DFT results

When the dissociation of SiHN(C(CH3)(NCH3))(CH3)* into Me-amd* and SiH* on Si-terminated NiSi2(111) (Me-amd: N,N'-dimethylacetamidinate) is calculated with rev-vdW-DF2 (remark: the barrier may be too low, as DFT didn't follow the whole path), the breaking N-Si bond distance at the TS is 2.99 angstrom, the TS imaginary mode frequency with a frozen slab (absolute value) is 31 1/cm, the transition-state net Bader charge of the adsorbate is -0.64 e and the ZPE correction to Ea,fwd is -0.11 eV.